First-principles data

DFT (LDA) gives Al3As2Sb (space group Imm2) an average electron effective mass of 0.33 m_0.